Crystal & Space group & Functional & Lattice parameter a [Å] & Unit-cell parameter b [Å] & Cell length c [Å] \\
\hline
AuI & C2/m & rVV10 & 7.677 & 5.865 & 6.381 \\